When TiCd (P4/nmm) is calculated with r2SCAN, the enthalpy of formation is -0.08 eV per atom.

We ran PBE on Co4Sc4Ge7 (No. 139) and found that its enthalpy of formation is -0.62 eV per atom.

When IrTa3O8 (No. 10) is calculated with r2SCAN (remark: doubtful: it includes the strain energy of another functional's geometry), the enthalpy of formation is -2.44 eV per atom.

We ran PET-OMat-S (machine-learned potential) on GeSiCSn (No. 160) (remark: doubtful: it includes the strain energy of another functional's geometry) and found that its enthalpy of formation is 0.45 eV per atom.

When Ge2CoZnS4 (No. 123) is calculated with PET-OMat-S (machine-learned potential), the enthalpy of formation is 0.06 eV per atom.

We ran MACE-MPA-0 (machine-learned potential) on Ge3S2Se (No. 164) and found that its enthalpy of formation is -0.20 eV per atom.

When Al4GaInN6 (No. 156) is calculated with PBEsol, the enthalpy of formation is -1.06 eV per atom.

We ran TPSS on SnPb4S3Te2 (No. 107) (remark: doubtful: it includes the strain energy of another functional's geometry) and found that its enthalpy of formation is -0.40 eV per atom.

When HfZrGe2O8 (I-4m2) is calculated with r2SCAN, the enthalpy of formation is -2.80 eV per atom.

We ran MACE-MPA-0 (machine-learned potential) on TiHf2Sr3O9 (No. 123) and found that its enthalpy of formation is -3.43 eV per atom.

We ran RPBE on rutile stannic oxide and found that its enthalpy of formation is -1.50 eV per atom. Experimentally, it has a formation enthalpy of -138.8 kcal/mol (rutile).

We ran PBEsol on Rb2Sn2O5 (P4/mmm) (remark: doubtful: it includes the strain energy of another functional's geometry) and found that its enthalpy of formation is -1.52 eV per atom.